- In3GaTe2Se2, two-dimensional crystal: r2SCAN meta-GGA energy of mixing from In3GaSe4 and In3GaTe4 as such sheets 16.39 meV/atom